First-principles data

- aqueous [Ir(C6H5N3)(OH)(H2O)4]²⁺, octahedral, singlet, ligand bound by 1 ring N, protonated at ring N; ligand, in any protonation state: benzotriazole: B3LYP-D4/C-PCM with 12 explicit outer waters dav(Ir–N_ring) 2.014 Å, average iridium–hydroxide bond distance 2.037 Å, mean bond length ⟨Ir–Ow⟩ 2.083 Å, number of H-bonds donated by the solute to the outer waters 9, total number of HBs accepted from the outer solvating waters 3